formula & symmetry & functional & calculated VBM–CBM gap [eV] \\
\hline
C$_{9}$H$_{9}$ClN$_{2}$O$_{2}$ & P-1 & r²SCAN+rVV10 & 2.61 \\